crystal	system	functional	remark	shortest nonbonded distance from adsorbate N to surface Cl [Å]
Sn(NMe2)4 adsorbed on Si(100)-(2×1), with one Cl on each dimer atom	molecularly adsorbed at 0.85 per nm²	r2SCAN+rVV10	the gap nearly closes, so it's sensitive to the cell and method; at best metastable, as a reacted form is lower in r2SCAN+rVV10	3.04
SiMe3(NMe2) adsorbed on Si0.5Ge0.5(100)-(2×1), with one Cl on each dimer atom	molecularly adsorbed at 0.82 per nm²	r2SCAN+rVV10	one random arrangement of the alloy	2.99